r2SCAN+rVV10//rev-vdW-DF2 run on Zr(CH3CH(CH2)CH3)I3 adsorbed on Al-terminated D023-ZrAl3(110) (remark: the same calculation in rev-vdW-DF2 missed its lab check) finished: formation energy ΔEf with respect to solid zirconium and gaseous CH4, HI and H2 = -4.09 eV
harmonic transition-state theory on RPBE//rev-vdW-DF2 run on fragmentation of surface-bound SiH3CH3 into surface-bound CH3 and SiH3 on NiSi(111) with Ni/Si termination and a pre-existing Si adlayer of 2.6 atoms nm⁻², 1.16 nm² cell (remark: the reactant is unbound in this method, so this means little) finished: base-10 logarithm of the forward reaction rate constant in s⁻¹ at 200 °C = -9.0, base-10 logarithm of the forward reaction rate constant in s⁻¹ at 300 °C = -5.7, base-10 logarithm of the forward reaction rate constant in s⁻¹ at 400 °C = -3.4
DD-PBE0 on HSE06 geometries run on rock salt MgO, complex formed by Al at the Mg position and Ti at the Mg position, charge +1, spin 1, about C2v symmetry, nucleus: O with 5 Mg at 2.05 to 2.11 Å and 1 Ti at 2.17 Å, 2.17 Å from the atom with the most spin, mean of 2 alike finished: isotropic hyperfine interaction with the oxygen-17 nucleus = 0.90 MHz, ¹⁷O anisotropic HFCC A_aniso (A∥ = A_iso + 2A_aniso) = -1.52 MHz, oxygen-17 quadrupole coupling constant (QCC) = 0.27 MHz, spin density integrated over the atom's Voronoi cell = 0.046 electrons
PBEsol run on 2×1-reconstructed (100) face of silicon with one hydrogen atom chemisorbed on every dimer atom, band of the Si-H stretch of SiH bonded to three Si (4 modes per cell) at the reacting site after the step Si-H* + MoOCl4 → Si-MoOCl3* + HCl, 1.2 nm² cell (remark: the product may have lower forms) finished: average length of the stretching bonds = 1.504 angstrom